| Formula | Method | Remark | Result |
|---|---|---|---|
| Co(CH3N(CH2)CH2CH2N(CH3)CH3)Cl2 on Si-terminated CoSi2(111) | rev-vdW-DF2 | - | shortest bond from adsorbate Co to surface Si 2.36 Å; shortest bond from adsorbate Co to surface Co 2.65 Å; shortest bond from adsorbate C to surface Si 1.95 Å; shortest bond from adsorbate N to surface Si 2.31 Å; shortest bond from adsorbate Cl to surface Si 2.23 Å; Co-N bond length within the adsorbate 2.31 Å |
| Co(cyclo[CCHCHCHCH])(CO)2 adsorbed on Co/Si-terminated CoSi(100) | rev-vdW-DF2 | some starts fell apart, so it may be short-lived | shortest bond from adsorbate Co to surface Si 2.32 Å; shortest bond from adsorbate Co to surface Co 2.59 Å; shortest bond from adsorbate C to surface Co 1.83 Å; shortest bond from adsorbate C to surface Si 2.30 Å; longest Co-C bond length within the adsorbate 2.18 Å; longest C-C bond length within the adsorbate 1.46 Å |